Relaxed structures from a DFT study of the aqueous cleavage of the Si-N bond of Si(NHSiH3)2(NH2)-NHSiH3 (a cluster model of silicon nitride) by F⁻ with NH4⁺; 3 further explicit waters, its parts already together

They can include metastable forms and fragments. Learned potentials proposed many of the starting structures.

The reactants' complex (1 F, 24 H, 5 N, 3 O and 4 Si atoms, singlet), relaxed in B3LYP-D4 in a continuum of water:
37
pbc="F F F"
N -1.416 -1.658 -0.681
Si -0.328 -0.855 0.393
N -1.015 0.67 0.765
Si -1.217 1.342 2.34
N 1.228 -0.762 -0.361
Si 2.451 -1.983 -0.202
N -0.091 -1.714 1.871
Si -1.065 -2.986 2.518
F 1.279 0.501 -2.927
N 1.036 2.733 -1.616
O -1.292 0.099 -2.993
O 2.38 1.669 0.732
O -1.828 2.403 -1.655
H -2.406 -1.683 -0.436
H -1.136 -2.559 -1.069
H -1.315 1.269 -0.009
H -1.741 2.722 2.179
H 0.067 1.41 3.091
H -2.169 0.573 3.185
H 1.241 -0.305 -1.292
H 1.954 -3.361 -0.469
H 3.526 -1.678 -1.179
H 3.029 -1.977 1.164
H 0.708 -1.443 2.446
H -0.713 -3.161 3.948
H -2.509 -2.656 2.402
H -0.858 -4.285 1.822
H 0.01 2.855 -1.529
H 1.202 1.861 -2.214
H 1.463 2.572 -0.685
H 1.45 3.562 -2.051
H -0.303 0.228 -3.039
H -1.409 -0.547 -2.255
H 2.05 1.818 1.631
H 1.995 0.801 0.461
H -2.523 2.936 -2.067
H -1.733 1.589 -2.219

The products' complex (1 F, 24 H, 5 N, 3 O and 4 Si atoms, singlet), relaxed in B3LYP-D4 in a continuum of water:
37
pbc="F F F"
N -1.367 0.732 -2.246
Si -0.237 1.011 -0.647
N -1.584 0.599 0.375
Si -1.591 0.584 2.097
N 0.083 2.65 -1.139
Si 1.061 3.785 -0.289
N 3.216 -0.805 -0.056
Si 3.4 -0.318 1.608
F 0.752 1.253 0.762
N 0.024 -2.679 0.66
O 0.738 -0.213 -1.235
O -2.725 -1.869 -2.187
O -2.664 -2.822 0.371
H -1.806 -0.207 -2.252
H -0.819 0.809 -3.107
H -2.454 0.296 -0.057
H -2.963 0.193 2.524
H -0.647 -0.389 2.707
H -1.3 1.91 2.703
H -0.326 2.997 -2.004
H 0.565 4.108 1.075
H 2.484 3.374 -0.152
H 1.042 5.05 -1.076
H 3.189 -1.815 -0.216
H 4.612 -0.897 2.257
H 2.223 -0.782 2.376
H 3.527 1.155 1.65
H 1.602 -0.343 -0.762
H 0.308 -1.952 -0.003
H -1.659 -2.822 0.521
H 0.325 -2.367 1.585
H 0.561 -3.519 0.439
H -2.129 1.412 -2.32
H 3.9 -0.407 -0.704
H -2.755 -2.229 -1.263
H -3.653 -1.734 -2.433
H -2.934 -3.75 0.439

An intermediate (1 F, 24 H, 5 N, 3 O and 4 Si atoms, singlet), relaxed in B3LYP-D4 in a continuum of water:
37
pbc="F F F"
N 0.739 0.403 -1.687
Si -0.362 -0.728 -0.481
N 0.529 -0.112 0.903
Si 0.129 -0.457 2.555
N 0.217 -2.155 -1.288
Si -0.165 -3.785 -0.874
N -1.807 0.096 -0.997
Si -3.424 -0.345 -0.582
F -1.317 -1.738 0.579
N -1.29 2.826 0.902
O 1.024 3.049 -0.481
O 3.244 -0.895 0.359
O 3.54 1.948 0.136
H 1.718 0.103 -1.693
H 0.418 0.358 -2.659
H 0.968 0.801 0.788
H -1.257 -0.093 2.947
H 1.051 0.355 3.395
H 0.346 -1.886 2.886
H 0.873 -2.055 -2.06
H 0.243 -4.165 0.504
H -1.607 -4.119 -1.014
H 0.587 -4.658 -1.816
H -1.733 0.801 -1.728
H -4.326 0.567 -1.337
H -3.723 -0.175 0.863
H -3.786 -1.738 -0.953
H 3.445 0.975 0.204
H 0.168 3.047 0.065
H -2.001 3.543 0.743
H -1.205 2.714 1.914
H 1.053 3.905 -0.934
H 0.753 1.401 -1.412
H 2.295 -0.797 0.614
H 3.683 -1.229 1.156
H -1.659 1.946 0.528
H 2.638 2.29 -0.043

An intermediate (1 F, 24 H, 5 N, 3 O and 4 Si atoms, singlet), relaxed in B3LYP-D4 in a continuum of water:
37
pbc="F F F"
N 1.907 -0.842 -0.426
Si 0.147 -1.166 0.026
N 0.222 -2.913 -0.118
Si -1.001 -4.05 0.287
N 0.302 -0.391 1.589
Si -0.894 -0.242 2.81
N -0.471 -0.201 -1.334
Si -2.002 -0.469 -2.096
F -1.613 -1.414 0.461
N -1.046 2.297 0.072
O 2.509 1.714 -0.476
O 1.265 3.03 1.502
O 0.914 2.902 -2.374
H 2.558 -1.288 0.224
H 2.146 -1.217 -1.347
H 1.12 -3.309 -0.387
H -1.463 -3.984 1.7
H -0.409 -5.408 0.1
H -2.216 -4.001 -0.568
H 1.209 0.015 1.81
H -2.061 0.6 2.426
H -1.435 -1.531 3.316
H -0.25 0.441 3.971
H 0.246 0.142 -1.973
H -1.941 0.177 -3.438
H -3.123 0.171 -1.359
H -2.35 -1.896 -2.312
H -0.808 1.401 -0.429
H -1.241 3.03 -0.617
H -1.874 2.154 0.657
H -0.236 2.59 0.67
H 3.466 1.789 -0.604
H 2.291 0.683 -0.457
H 1.349 2.54 2.334
H 1.83 2.536 0.849
H 1.425 3.618 -2.776
H 1.528 2.492 -1.716

An intermediate (1 F, 24 H, 5 N, 3 O and 4 Si atoms, singlet), relaxed in B3LYP-D4 in a continuum of water:
37
pbc="F F F"
N 1.022 0.647 2.043
Si 0.767 0.275 0.347
N 0.302 -1.355 -0.063
Si 1.371 -2.7 -0.203
N 0.958 1.469 -0.903
Si 2.409 1.804 -1.771
N -1.187 0.757 0.543
Si -1.743 2.407 0.943
F 2.443 -0.17 0.19
N -0.36 -0.69 -3.268
O -2.248 -1.209 2.458
O -2.512 0.424 -2.021
O 0.249 -1.548 3.554
H 0.432 1.336 2.504
H -2.819 -0.832 3.143
H -0.686 -1.598 -0.071
H 0.524 -3.904 -0.427
H 2.307 -2.597 -1.353
H 2.187 -2.952 1.015
H 0.138 1.954 -1.257
H 3.516 2.285 -0.905
H 2.929 0.652 -2.556
H 2.091 2.889 -2.74
H -1.65 0.508 -0.358
H -3.207 2.374 1.162
H -1.056 2.854 2.173
H -1.414 3.29 -0.194
H -1.585 0.091 1.236
H 0.197 -0.907 -2.437
H -0.478 -1.558 -3.793
H 0.196 -0.061 -3.851
H -3.229 -0.228 -2.02
H -1.392 -1.402 2.915
H -1.766 -0.004 -2.551
H 1.991 0.835 2.297
H 0.7 -2.341 3.226
H 0.604 -0.794 2.994

An intermediate (1 F, 24 H, 5 N, 3 O and 4 Si atoms, singlet), relaxed in B3LYP-D4 in a continuum of water:
37
pbc="F F F"
N 1.784 1.072 -1.064
Si 0.333 0.771 -0.121
N 0.055 -0.963 -1.119
Si -0.346 -1.017 -2.859
N -1.229 1.35 -0.635
Si -1.829 2.954 -0.42
N 0.5 -0.134 1.354
Si 0.78 0.524 2.92
F 0.59 2.253 0.757
N -2.935 -0.361 1.72
O -2.125 -2.417 0.126
O 3.817 -0.345 0.184
O 2.433 -2.6 -0.542
H 4.634 -0.174 -0.307
H 2.08 2.046 -1.087
H 0.908 -1.534 -0.952
H -1.731 -0.528 -3.02
H 0.605 -0.157 -3.594
H -0.236 -2.416 -3.329
H -1.85 0.734 -1.154
H -2.097 3.311 0.998
H -0.934 3.999 -0.982
H -3.126 3.03 -1.148
H 0.403 -1.146 1.329
H 2.063 1.267 3.042
H 0.84 -0.623 3.867
H -0.298 1.432 3.393
H 2.818 -2.976 -1.347
H -2.465 -1.709 0.762
H -2.666 -0.423 2.704
H -2.389 0.399 1.306
H -1.785 -3.125 0.693
H 1.858 0.694 -2.006
H -0.7 -1.483 -0.62
H 3.12 0.231 -0.255
H -3.917 -0.079 1.697
H 3.034 -1.855 -0.293
